MnZn3O4 [P-43m] by PBEsol+DMFT => maximum PM-phase persistent d-shell moment 4.816 μB, maximum instantaneous local moment of a d shell 4.835 μB
FePt2Sb [I4/mmm] by PBEsol+DMFT => maximum PM-phase persistent d-shell moment 2.518 μB, maximum instantaneous local moment of a d shell 2.693 μB
ZrCo2P2 [P-3m1], at 4.5 GPa by PBEsol+DMFT => maximum PM-phase persistent d-shell moment 0.141 μB, maximum instantaneous local moment of a d shell 1.374 μB, quasiparticle mass renormalisation 1.221
MoAu2Ag [P4/mmm] by PBEsol+DMFT => maximum PM-phase persistent d-shell moment 0.182 μB, maximum instantaneous local moment of a d shell 1.816 μB, quasiparticle mass renormalisation 1.121
CoPd3 [P4/mmm], biaxial ε_∥ = -2%, (001) plane by PBEsol+DMFT => maximum PM-phase persistent d-shell moment 1.853 μB, maximum instantaneous local moment of a d shell 1.997 μB
Heusler Co2MnGa, biaxial ε_∥ = -2%, (111) plane by PBEsol+DMFT => maximum PM-phase persistent d-shell moment 3.222 μB, maximum instantaneous local moment of a d shell 3.447 μB
HfNbC [Fmmm] by PBEsol+DMFT => maximum PM-phase persistent d-shell moment 0.043 μB, maximum instantaneous local moment of a d shell 1.684 μB, quasiparticle mass renormalisation 1.042
Co2In3 [P-3m1] by PBEsol+DMFT => maximum PM-phase persistent d-shell moment 0.406 μB, maximum instantaneous local moment of a d shell 1.432 μB, quasiparticle mass renormalisation 1.675